{"formula": "CdGa4P4S", "sg": "R3m", "case": "wavelength: 589", "xc": "HSE06 with independent particles, at 589 nm", "HSE06 refractive index at 589 nm (for photon energies below the direct gap)": 3.01, "Δn at 589 nm (HSE06 bands, for hν < direct Eg)": 0.001}
{"formula": "GeO₈Zr₃", "sg": "#121", "case": "wavelength: 589", "xc": "HSE06 with independent particles, at 589 nm", "HSE06 refractive index at 589 nm (for photon energies below the direct gap)": 2.08, "Δn at 589 nm (HSE06 bands, for hν < direct Eg)": 0.067}